Simulation summary

* In3NP2 (P3m1, no. 156), (0001) biaxial strain, ε = +1.6%: DFT (PBEsol) mean atomic volume 22.4 Å³/atom